{"compound": "ordered Hf0.5Zr0.5O2", "space_group": "Pc", "system": "substitutional lanthanum impurity at the zirconium site, polar orthorhombic phase, Hf and Zr in alternate (001) planes, charge -1, atom: O with 1 Hf at 2.01 Å, 1 Zr at 2.05 Å and 1 La at 2.22 Å, 2.2 Å from the defect", "method": "HSE06 ΔSCF on r2SCAN geometries", "remark": "such values missed their lab check", "ΔE_B(O 1s) relative to the same site in the perfect lattice [eV]": -0.43, "O 1s XPS chemical shift vs. the mean of all oxygen sites in the defect-free crystal [eV]": -0.66}